compound  symmetry  theory  width of hyperbolic range [eV]  mean interband ε2 from 800 to 2500 nm
AlTa₄S₈  No. 194  r2SCAN  0.06  1.2